formula; symmetry; case; theory; result
BaMnP2Se8; P-3; (10-10) surface, 15.8 Å film; hybrid DFT (HSE06); computed band gap 0.33 eV
tetragonal Ga2CuPd3; P4/mmm; -; DFT (r2SCAN); "cell length a 3.136 Å; c-axis length 8.552 Å; volumetric mass density 10.31 g cm⁻³; mean nearest-neighbor separation 2.611 Å; min. internuclear distance 2.585 Å"